DFT results

According to rev-vdW-DF2, Ru(C2H5)Cp(CO)2 adsorbed on Ru(10-15) precovered with 8.9 O per nm² (1.69 nm² cell) (remark: this method missed its lab check on clean surfaces; the layer rearranges into a higher form than its reference, and a lower one may exist; the layer has a lower arrangement that the search missed; the search may have missed a lower arrangement of the layer; it binds differently on the clean surface) has a shift in adsorption energy vs. the clean surface (positive if weaker) of 1.54 eV. According to rev-vdW-DF2, MoCp(CO)2(NO) adsorbed on Mo(321) precovered with 10.8 H per nm² (1.67 nm² cell) (remark: this method missed its lab check on clean surfaces; an adsorbed state may be short-lived; it may split as it lands) has a shift in adsorption energy vs. the clean surface (positive if weaker) of 1.53 eV.